Calculated properties

When trigonal HgMoO<sub>6</sub>Ti (space group P3, no. 143) is calculated with DFT (r2SCAN), the distance to the next valence band is 0.11 eV.

When monoclinic AcO<sub>6</sub>Ra<sub>2</sub>Ta (space group C2/m, no. 12) is calculated with DFT (r2SCAN), the distance to the next valence band is 0.00 eV.

When monoclinic C<sub>2</sub>H<sub>4</sub>BrN<sub>3</sub> (space group P2<sub>1</sub>/c, no. 14) is calculated with r2SCAN+rVV10, the distance to the next valence band is 0.00 eV.

We ran r2SCAN+rVV10 on rhombohedral Ag<sub>2</sub>Br<sub>6</sub>CsTl (space group R3, no. 146) and found that its distance to the next valence band is 0.00 eV.